{"formula": "amorphous InGaZnO_x (In/Ga/Zn molar ratio 5/1/3)", "case": "40 In atoms, defect-free quenched configuration #6", "xc": "r²SCAN", "remark": "such values missed their lab check, which had only other elements; a learned potential made the glass", "mean absolute ¹¹⁵In quadrupolar coupling constant C_Q over all sites [MHz]": 196, "average magnitude of C_Q(¹¹⁵In) for the 20 In atoms bonded to 5 O [MHz]": 217, "average magnitude of C_Q(¹¹⁵In) for the 20 In atoms bonded to 6 O [MHz]": 176}